TaVP<sub>2</sub> in C2, no. 5, Fe<sub>V</sub> defect (site 2 of 2), x_Fe = 16.7% by PBEsol -> lattice constant a 4.576 Å, lattice constant b 10.97 Å, lattice constant c 7.172 Å, mean distance from the doped site to its 6 nearest neighbours 2.407 Å, change in volume per atom -0.416 %
YSc2InN4 in R-3m by PBEsol -> lattice constant a 3.277 Å, lattice constant c 31.69 Å
LaRu2Si2 in I4/mmm, Ge substituting for Si, 1 in 10 by PBEsol -> lattice constant a 4.205 Å, lattice constant c 9.870 Å, mean distance from the doped site to its 4 nearest neighbours 2.443 Å, change in volume per atom 0.549 %
ScTaPt2 in Amm2 by PBEsol -> lattice constant a 4.535 Å, lattice constant b 2.892 Å, lattice constant c 10.24 Å, density 15.24 g/cm³, mean distance to the nearest neighbour 2.678 Å, shortest distance between two atoms 2.656 Å
CuH2 in P42/mnm by LDA -> lattice constant a 4.189 Å, lattice constant c 2.386 Å, density 5.200 g/cm³, mean distance to the nearest neighbour 1.671 Å, shortest distance between two atoms 1.671 Å
TiSiC2 in P3m1 by PBEsol -> lattice constant a 3.246 Å, lattice constant c 5.053 Å
lithium orthoantimonate in I4/mmm, no. 139 by PBEsol -> lattice constant a 4.140 Å, lattice constant c 8.575 Å, density 4.669 g/cm³, mean distance to the nearest neighbour 2.011 Å, shortest distance between two atoms 1.904 Å
KMo2AgC2 in P-6m2 by PBE -> lattice constant a 3.160 Å, lattice constant c 10.99 Å
β-HgS in F-43m, Br substituting for S, 1 in 16 by PBEsol -> lattice constant a 5.936 Å, mean distance from the doped site to its 4 nearest neighbours 2.930 Å, change in volume per atom 2.428 %
ZrNbF<sub>6</sub> in Fm-3m, no. 225 by PBE -> lattice constant a 8.360 Å
Sn<sub>2</sub>GeSi<sub>5</sub> in R3m, no. 160, Ga<sub>Si</sub> defect (next to 4 Sn), x_Ga = 20% by PBEsol -> lattice constant a 3.998 Å, lattice constant c 41.28 Å, mean distance from the doped site to its 4 nearest neighbours 2.623 Å, change in volume per atom 0.486 %
Pb<sub>3</sub>SeTe<sub>2</sub> in I4/mmm, no. 139 by PBEsol -> lattice constant a 4.476 Å, lattice constant c 18.94 Å, density 8.364 g/cm³, mean distance to the nearest neighbour 3.103 Å, shortest distance between two atoms 3.038 Å